First-principles data

Within HSE, the (Ca_Al + Y_Al) complex in AlN (charge +1, spin 1, about Cs symmetry, nucleus: N with 4 Al at 1.86 to 1.90 Å, 2.79 Å from the atom with the most spin, mean of 2 alike) is found to have an isotropic ¹⁴N hyperfine coupling a of 1.91 MHz, an axial ¹⁴N hyperfine coupling b (A∥ = a + 2b) of 1.66 MHz, a net spin on the atom (in its Voronoi cell) of 0.057 electrons, a net s spin on the atom (in its PAW sphere) of 0.002 electrons and a net p spin on the atom (in its PAW sphere) of 0.043 electrons. The (Mn_Ga + Be_i) complex in GaN (charge +2, spin 2, about Cs symmetry, nucleus: N with 1 Mn at 1.93 Å and 3 Ga at 1.97 to 1.98 Å, 1.93 Å from the atom with the most spin) was studied in HSE, where its isotropic ¹⁴N hyperfine coupling a equals -3.60 MHz, its axial ¹⁴N hyperfine coupling b (A∥ = a + 2b) equals -1.84 MHz, its quadrupole coupling eQVzz/h of ¹⁴N equals 1.16 MHz, its field-gradient asymmetry η equals 0.09, its net spin on the atom (in its Voronoi cell) equals -0.094 electrons and its net s spin on the atom (in its PAW sphere) equals -0.007 electrons.